First-principles data

DFT-PBEsol run on α-quartz SiO2(10-10) slab with vicinal silanols at 7.6 per nm², band of the antisymmetric Si-O stretch of O bonded to two Si (one mode per cell) at the reacting site after the step O-H* + SiMe3(NMe2) → O-SiMe3* + HNMe2, cell covering 1.3 square nanometres (remark: the product may have lower forms) finished: mean bond length ⟨r⟩ of the stretching bonds = 1.656 angstrom